| compound | symmetry | functional | remark | result |
|---|---|---|---|---|
| Ir3ZnN | Pm-3m | MS2 | doubtful: it includes the strain energy of another functional's geometry | formation energy per atom 0.64 eV per atom |
| CoCuAl2 | #123 | DFT-PBE | - | mass per unit volume 5.860 g/cm³; average distance from each atom to its closest neighbor 2.505 Å; unit-cell edge length a 2.893 Å; lattice constant c 5.974 Å; average distance from the Cu site to its 8 nearest neighbors 2.592 Å |
| NaCaNbBiO6 | #216 | DFT-r2SCAN | - | average volume per atom 14.1 A^3/atom |
| TiPtSi | #62 | PET-MAD-S 1.6 (machine-learned potential) | - | isotropic shear modulus μ (Hill approximation) 83.51 GPa; Young's modulus E in the Hill approximation 217.3 GPa |